DFT results

* cubic Pa$_3$CeRb$_4$O$_{12}$ (space group Im$\bar{3}$m): r2SCAN absorption of a small sphere in water (400 to 700 nm) 1.8 μm²/μm³, absorption of a small sphere in water (700 to 1350 nm) 2.8 μm²/μm³
* cubic Nb$_3$ScBa$_4$O$_{12}$ (space group Im$\bar{3}$m): r2SCAN absorption of a small sphere in water (400 to 700 nm) 1.7 μm²/μm³, absorption of a small sphere in water (700 to 1350 nm) 27 μm²/μm³
* monoclinic ZnSbN (space group Cm): r2SCAN+rVV10 absorption of a small sphere in water (400 to 700 nm) 13 μm²/μm³, absorption of a small sphere in water (700 to 1350 nm) 7.1 μm²/μm³
* orthorhombic Zn$_3$CuLa$_2$ (space group Fmmm): r2SCAN absorption of a small sphere in water (400 to 700 nm) 28 μm²/μm³, absorption of a small sphere in water (700 to 1350 nm) 4.2 μm²/μm³
* tetragonal Pt$_{15}$Mg$_4$Sc (space group P4/mmm): r2SCAN absorption of a small sphere in water (400 to 700 nm) 12 μm²/μm³, absorption of a small sphere in water (700 to 1350 nm) 4.4 μm²/μm³
* Ca2Zn3GaGe4 (space group P-4m2): r2SCAN absorption of a small sphere in water (400 to 700 nm) 11 μm²/μm³, absorption of a small sphere in water (700 to 1350 nm) 4.9 μm²/μm³
* monoclinic InCa$_2$SbP (space group P2$_1$/m): r2SCAN+rVV10 absorption of a small sphere in water (400 to 700 nm) 21 μm²/μm³, absorption of a small sphere in water (700 to 1350 nm) 5.5 μm²/μm³
* LaY2Pd2 (space group P4/mbm): r2SCAN absorption of a small sphere in water (400 to 700 nm) 22 μm²/μm³, absorption of a small sphere in water (700 to 1350 nm) 5.4 μm²/μm³
* Sc6Bi5Te (space group C2/m): r2SCAN+rVV10 absorption of a small sphere in water (400 to 700 nm) 12 μm²/μm³, absorption of a small sphere in water (700 to 1350 nm) 4.7 μm²/μm³
* monoclinic TiZr$_2$Sc$_3$N$_6$ (space group C2/m): r2SCAN absorption of a small sphere in water (400 to 700 nm) 34 μm²/μm³, absorption of a small sphere in water (700 to 1350 nm) 8.0 μm²/μm³
* cubic AgRhCa$_6$Sr$_2$ (space group Fm$\bar{3}$m): r2SCAN absorption of a small sphere in water (400 to 700 nm) 51 μm²/μm³, absorption of a small sphere in water (700 to 1350 nm) 7.4 μm²/μm³
* tetragonal BiSn$_2$In (space group I$\bar{4}$2d): r2SCAN+rVV10 absorption of a small sphere in water (400 to 700 nm) 11 μm²/μm³, absorption of a small sphere in water (700 to 1350 nm) 5.6 μm²/μm³
* orthorhombic Ti$_2$Sb (space group Pnma): r2SCAN absorption of a small sphere in water (400 to 700 nm) 17 μm²/μm³, absorption of a small sphere in water (700 to 1350 nm) 5.3 μm²/μm³
* Eu2IrGa3 (space group P63/mmc): r2SCAN absorption of a small sphere in water (400 to 700 nm) 15 μm²/μm³, absorption of a small sphere in water (700 to 1350 nm) 5.6 μm²/μm³
* tetragonal RuMg$_2$Sc$_2$ (space group I4/mmm): r2SCAN absorption of a small sphere in water (400 to 700 nm) 17 μm²/μm³, absorption of a small sphere in water (700 to 1350 nm) 4.8 μm²/μm³
* tetragonal Ga$_2$Cu$_2$Zr (space group I4/mmm): r2SCAN absorption of a small sphere in water (400 to 700 nm) 18 μm²/μm³, absorption of a small sphere in water (700 to 1350 nm) 7.5 μm²/μm³
* Ca2MgPd2Ga5 (space group P4/mbm): r2SCAN absorption of a small sphere in water (400 to 700 nm) 18 μm²/μm³, absorption of a small sphere in water (700 to 1350 nm) 3.8 μm²/μm³
* orthorhombic Pt$_{10}$YLa (space group Pmmm): r2SCAN absorption of a small sphere in water (400 to 700 nm) 14 μm²/μm³, absorption of a small sphere in water (700 to 1350 nm) 4.0 μm²/μm³
* monoclinic Ti$_2$HfSc$_3$N$_6$ (space group C2/m): r2SCAN absorption of a small sphere in water (400 to 700 nm) 28 μm²/μm³, absorption of a small sphere in water (700 to 1350 nm) 14 μm²/μm³
* Sr3Al11 (space group Immm): r2SCAN absorption of a small sphere in water (400 to 700 nm) 11 μm²/μm³, absorption of a small sphere in water (700 to 1350 nm) 4.5 μm²/μm³
* tetragonal GaZrY (space group P4/nmm): r2SCAN absorption of a small sphere in water (400 to 700 nm) 19 μm²/μm³, absorption of a small sphere in water (700 to 1350 nm) 5.8 μm²/μm³
* orthorhombic Sc$_4$C$_5$ (space group Pbam): r2SCAN absorption of a small sphere in water (400 to 700 nm) 19 μm²/μm³, absorption of a small sphere in water (700 to 1350 nm) 11 μm²/μm³
* ZrTa2 (space group Fd-3m): r2SCAN absorption of a small sphere in water (400 to 700 nm) 9.5 μm²/μm³, absorption of a small sphere in water (700 to 1350 nm) 4.9 μm²/μm³
* cubic InPdRhZr (space group F$\bar{4}$3m): r2SCAN absorption of a small sphere in water (400 to 700 nm) 12 μm²/μm³, absorption of a small sphere in water (700 to 1350 nm) 9.2 μm²/μm³
* orthorhombic CuRu$_3$Zr$_4$ (space group Pmmm): r2SCAN absorption of a small sphere in water (400 to 700 nm) 13 μm²/μm³, absorption of a small sphere in water (700 to 1350 nm) 4.1 μm²/μm³
* rhombohedral ZnMg$_2$Ba (space group R3m): r2SCAN absorption of a small sphere in water (400 to 700 nm) 22 μm²/μm³, absorption of a small sphere in water (700 to 1350 nm) 7.2 μm²/μm³
* trigonal AgCu$_2$CaAs$_2$ (space group P$\bar{3}$m1): r2SCAN absorption of a small sphere in water (400 to 700 nm) 12 μm²/μm³, absorption of a small sphere in water (700 to 1350 nm) 10 μm²/μm³
* tetragonal Au$_2$Pd$_6$Y (space group P4$_2$/mnm): r2SCAN absorption of a small sphere in water (400 to 700 nm) 17 μm²/μm³, absorption of a small sphere in water (700 to 1350 nm) 6.0 μm²/μm³
* orthorhombic MnNbTaB$_4$ (space group Imm2): r2SCAN absorption of a small sphere in water (400 to 700 nm) 14 μm²/μm³, absorption of a small sphere in water (700 to 1350 nm) 4.7 μm²/μm³
* RuRhInSn (space group Pmmm): r2SCAN absorption of a small sphere in water (400 to 700 nm) 16 μm²/μm³, absorption of a small sphere in water (700 to 1350 nm) 6.0 μm²/μm³
* monoclinic Cu$_2$MgLa$_8$ (space group C2/m): r2SCAN absorption of a small sphere in water (400 to 700 nm) 19 μm²/μm³, absorption of a small sphere in water (700 to 1350 nm) 3.9 μm²/μm³
* Nb2WMn (space group P4/mmm): r2SCAN absorption of a small sphere in water (400 to 700 nm) 11 μm²/μm³, absorption of a small sphere in water (700 to 1350 nm) 3.3 μm²/μm³